{"compound": "underdense amorphous InGaZnO4 of density 4.75 g/cm³", "system": "O atom (bonded to 2 In, 1 Ga and 1 Zn at 1.87 to 2.39 Å), defect-free, quenched sample 7", "method": "LAK on r2SCAN geometries", "remark": "such values missed their lab check; a learned potential made the glass", "electric quadrupole coupling constant C_Q of the O-17 nucleus [MHz]": 4.04}
{"compound": "amorphous-phase Al2O3", "system": "reaction Al-O + HBr → Al-Br + H-O of one molecule with one Al-O bond, at one 1.72 Å bond picked for a low product, with the attacked Al bonded to 4 O, and the leaving O to 3 Al at angles of 127° and 148° to the bond", "method": "PBE0-D3(BJ) on r2SCAN+rVV10 geometries", "remark": "a learned potential made the glass; the molecule falls apart with no barrier; the attacked bond doesn't fully break", "theoretical supercell band gap at Γ in the product state [eV]": 5.80}
{"compound": "amorphous Al2O3 on amorphous InGaZn4O7", "system": "O atom (bonded to 1 Sn at 1.97 Å, 1 In at 2.15 Å and 2 Zn at 2.15 to 2.25 Å; bonded to the added Sn; 3.6 Å into the amorphous InGaZn4O7 from the interface) at Sn on Zn's site with added H (charge +3; 3.3 Å into the amorphous InGaZn4O7 from the interface) in a stack", "method": "r2SCAN ΔSCF on HSE06 geometries", "remark": "atoms' shifts narrowly missed their lab check; one small model of the interface", "O 1s BE shift vs. the same atom without the defect [eV]": 1.49}
{"compound": "isolated neutral Xe–Ta diatomic system", "system": "lowest electronic state found, relative to the separate atoms", "method": "scalar-relativistic r2SCAN", "remark": "not checked against measurements; lacks spin-orbit coupling, which matters here", "E_int at R = 3.25 Å [eV]": 0.043, "E_int at R = 3.5 Å [eV]": 0.008}
{"compound": "heterostructure of SiO2 on 4H-SiC with (11-20) substrate orientation", "system": "C atom (bonded to 4 Si at 1.83 to 2.10 Å; 1.3 Å from the defect's centre; 0.7 Å into the 4H-SiC from the interface) at an O vacancy (charge 0; 0.6 Å into the amorphous SiO2 from the interface) in a stack", "method": "r2SCAN ΔSCF on HSE06 geometries", "remark": "atoms' shifts narrowly missed their lab check; one small model of the interface", "C 1s CLS vs. the mean BE inside defect-free 4H-SiC [eV]": 0.03}
{"compound": "reaction Al(CH3CH(CH2)CH3)2(Cp)* → Al(CH3CH(CH2)CH3)2* + (Cp)* on Al-terminated Al3Ti(110)", "method": "optB88-vdW//rev-vdW-DF2", "remark": "this method puts whole depositions too far uphill", "reaction energy with each species adsorbed separately [eV]": -0.70}
{"compound": "dissociation of adsorbed HBr into adsorbed Br and H on Mo(321)", "method": "harmonic transition-state theory on r2SCAN+rVV10//rev-vdW-DF2", "remark": "the same calculation in rev-vdW-DF2 missed its lab check on barriers; the saddle is mainly another motion than the bond's breaking", "log10(kf/s⁻¹) at 200 °C": 12.5, "log10(kf/s⁻¹) at 300 °C": 12.7, "log10(kf/s⁻¹) at 400 °C": 12.8, "log10 of the reverse rate constant in s⁻¹ at 300 °C, per site at unit coverages": -12.9, "log₁₀ of the surface reaction probability per collision from the gas phase at 300 °C": 0.0}
{"compound": "an isolated pair of neutral Ca and Os atoms", "system": "lowest electronic state found, relative to the separate atoms", "method": "scalar-relativistic ωB97M-V", "remark": "not checked against measurements", "E_int at R = 0.7 Å [eV]": 644.8, "E_int at R = 0.8 Å [eV]": 377.9, "E_int at R = 0.9 Å [eV]": 225.1}
{"compound": "monoclinic hafnium oxide", "space_group": "P21/c", "system": "point defect C(O), charge -2, at a 4-fold site of O, C1 symmetry, local vibrational mode: the only one", "method": "r2SCAN meta-GGA", "remark": "its lab check passed, but had no case like this; may lie within the host's longitudinal optical band", "vibrational frequency in the harmonic approximation [1/cm]": 864, "harmonic wavenumber ν̃ with the defect's carbon-12 atom replaced by carbon-13 [1/cm]": 838}
{"compound": "rearranged form of bare β-Si3N4(0001)", "system": "recoil ejection of N from the surface, kick along the outward normal to the N atom, which has 3 N-Si bonds to the surface and lies 0.46 Å below the highest atom, 1.50 nm² cell at 0 K, one trajectory after a recoil of 11.79 eV", "method": "r2SCAN molecular dynamics", "increase in potential energy at t = 4.33 fs [eV]": 1.79, "increase in potential energy at t = 9.3 fs [eV]": 4.95, "increase in potential energy at t = 14.44 fs [eV]": 6.95, "increase in potential energy at t = 22.12 fs [eV]": 8.06, "increase in potential energy at t = 33.04 fs [eV]": 8.99, "increase in potential energy at t = 48.13 fs [eV]": 9.69}
{"compound": "Si2N2O (disilicon dinitride oxide)", "space_group": "Cmc21", "system": "point defect V(Si), net spin 0 μB at charge -2 and 1 μB at charge -3, in a metastable form at charge -3", "method": "r2SCAN + one-dimensional multiphonon theory with HSE06 coupling", "remark": "a lower electronic state was found; the carrier changes its orbital on the way; one vibration describes it poorly; from an extrapolated curve; the repulsion is overstated; depends on where the coupling is taken; such values missed their lab check badly, and real capture can be far faster", "electron trapping cross-section at 300 K, direct multiphonon mechanism, trap charge -2 before capture [cm²]": 1.9e-23}
{"compound": "alpha-quartz SiO2", "space_group": "P3221", "system": "H on O's site", "method": "DD-RSH-CAM", "remark": "the host's gap may be too wide; this method missed its lab check", "donor level (+/0) above Ev [eV]": 7.07, "donor level (+/0) below Ec [eV]": 3.85, "acceptor level (0/-) above Ev [eV]": 7.54, "acceptor level (0/-) below Ec [eV]": 3.38}
{"compound": "gaseous B(AsH3)⁻", "system": "in loosely held pieces, anion of: (arsine)boron", "method": "ωB97M-V//ωB97X-D3(BJ)", "multiplicity of the most stable spin state": 3}
{"compound": "anation of [GeCl5(H2O)]⁻ by Cl⁻ to [GeCl6]²⁻ in aqueous media (leaving group H2O)", "method": "LC-ωPBE-D3(BJ)/SMD//B3LYP-D4 with no outer waters", "remark": "the same calculation in ωB97M-V/SMD missed its lab check; the method's mean absolute error on like measurements is 8.8 log units", "log10 of the association constant at 25 °C": 1.9}
{"compound": "hexagonal La2O3", "space_group": "P-3m1", "system": "Sr on La's site, in its lowest form at each charge", "method": "HSE06 hybrid DFT", "remark": "not checked against measurements", "lowest eigenvalue of the elastic dipole tensor in charge state -1, with the Fermi level at the VBM (positive for lattice expansion) [eV]": 1.0, "middle eigenvalue of the elastic dipole tensor, charge state -1, EF at the valence band maximum (positive for lattice expansion) [eV]": 3.0, "P_max(q = -1, EF = E_VBM), largest eigenvalue of the elastic dipole tensor (positive = expansion) [eV]": 3.0}
{"compound": "polar orthorhombic ZrO2 with Te substituting for 6.25% of the cations", "system": "stress-free, one quasi-random Zr30Te2O64 cell", "method": "r2SCAN+rVV10", "effective coordination number of Te": 4.4, "mean interatomic distance from Te to its bonded neighbors [angstrom]": 2.051, "effective coordination number of Zr": 6.7, "mean interatomic distance from Zr to its bonded neighbors [angstrom]": 2.149, "effective coordination number of O": 3.3, "mean interatomic distance from O to its bonded neighbors [angstrom]": 2.143}
{"compound": "amorphous In-Ga-Zn oxide (In:Ga:Zn = 4:1:1)", "system": "In atom (bonded to 6 O; 3.53 Å from the defect) at an O vacancy (charge 0; the missing O was bonded to 1 In and 2 Ga; nearest metals Ga at 1.4 Å, In at 1.9 Å, Ga at 2.0 Å, In at 3.5 Å and In at 3.6 Å)", "method": "LAK on r2SCAN geometries", "remark": "such values missed their lab check, which had only other elements; a learned potential made the glass", "¹¹⁵In quadrupolar coupling constant C_Q [MHz]": -91}
{"compound": "rutile TiO2", "system": "(110) film strained 25% of the way to the lattice of MoO2, space group Imma, the ideal rutile cell's axes a ≤ b, single domain at 0 K and fixed strain", "method": "r2SCAN+rVV10 with PBEsol's Born charges and ε∞", "remark": "this method missed its lab check; undoped rutile TiO2 comes out much too soft", "mean static dielectric constant ε0": 186, "static dielectric constant perpendicular to the film": 147, "static k-value in the a direction": 157, "b-axis static dielectric constant": 157, "εc(0)": 246}
{"compound": "Pca21-phase ZrO2 with silicon on 3.12% of its cation sites and charge-uncompensated vacancies on 1.56% of its O sites", "system": "stress-free, one quasi-random Zr31SiO63 cell", "method": "r2SCAN meta-GGA", "remark": "not checked against measurements", "tr(ε^S)/3 (static, relative)": 26.2, "mean high-frequency relative permittivity": 5.24, "static dielectric constant along the long a axis at fixed strain": 21.9, "ε22^S (static)": 28.8, "static dielectric constant parallel to the polarization axis c at constant strain": 27.9}
{"compound": "CoAl (cobalt aluminide)", "space_group": "Pm-3m", "system": "freestanding 1.4 nm (110) film, 7 atomic layers", "method": "DFT (PBEsol)", "geometry-optimised interlayer separation (layers 1 and 2 from the top) [angstrom]": 2.013, "geometry-optimised interlayer separation (layers 2 and 3 from the top) [angstrom]": 1.989, "geometry-optimised interlayer separation (layers 3 and 4 from the top) [angstrom]": 1.995}
{"compound": "GaN (gallium nitride)", "space_group": "P63mc", "system": "interstitial Cu at the ⟨a+c⟩ mixed TD, Burgers vector 1/3⟨11-23⟩, line along [0001], glide plane (1-100), lowest core structure found, one defect per 10.4 Å of line", "method": "HSE06 on r2SCAN geometries", "remark": "the same calculation in r2SCAN missed its lab check in Si; the core shifts or is rebuilt, so it depends on the defects' spacing; may not be converged with the cell's size; the clean core glided as it trapped holes", "binding energy to the dislocation (positive = attractive) at a Fermi level 1 eV above the VBM [eV]": 3.44, "binding energy to the dislocation (positive = attractive) at a Fermi level 2.79 eV above the VBM [eV]": 5.24}
{"compound": "Ru(0001), with a quarter layer of O in hcp hollows (2×2)", "system": "O atom (in CO; bonded to C) of reacted COS (split into CO (on Ru) and S (on Ru)), coverage 0.99 per nm²", "method": "PBEsol ΔSCF on r2SCAN+rVV10 geometries", "remark": "its lab check passed, but had no case like this; other products may be lower", "Fermi-referenced O 1s XPS binding energy calibrated to a single measured peak [eV]": 531.89}
{"compound": "amorphous Ga-Zn oxide (Ga:Zn = 1:1)", "system": "O atom (neighbours Ga at 1.89 Å (which has 4 O), Ga at 1.94 Å (5 O), Zn at 1.99 Å (3 O), Zn at 2.18 Å (4 O); 2.5 Å from the defect) at an O vacancy (charge 0; the missing O was bonded to 1 Ga and 3 Zn; nearest metals Zn at 1.5 Å, Ga at 1.7 Å, Zn at 1.8 Å, Zn at 2.5 Å and Ga at 3.3 Å)", "method": "r2SCAN meta-GGA", "remark": "not checked against measurements; a learned potential made the glass; with the core hole its sign may differ", "initial-state ΔBE(O 1s) vs. the O mean in the defect-free film [eV]": 0.33, "change in the atom's initial-state O 1s binding energy on introducing the defect [eV]": 0.43}
{"compound": "aqueous GeH(GeH3)2-SiH3 + OH⁻ reaction (Ge–Si cleavage, SiGe cluster model)", "system": "3 further explicit waters, etchant at 1 mol/L, direct path with no adduct", "method": "B3LYP-D4/C-PCM", "remark": "this method missed its lab check; ωB97M-V's barriers for Ge and SiGe are far above those from measured etch rates", "ΔG(lower → upper point) at T = 25 °C using the barrier-determining pair from ωB97M-V [kJ/mol]": 126.2}